Calculated properties

Compound  Space group  Method  Volumetric mass density [g cm⁻³]  Energy above the lowest-energy combination of other phases [meV per atom]  E_coh [eV atom⁻¹]  Total DOS at the Fermi energy [per eV per atom]  experiment
cubic tantalum monocarbide  -  r2SCAN  14.43  -30  8.47  0.30  density 14.5 g/cm³ (cubic, 293 K), cohesive energy 8.485 eV per atom (NaCl-type)
Ca-La-Ga compound CaLaGa3  Cmcm  r2SCAN  5.17  -1  3.61  0.51  -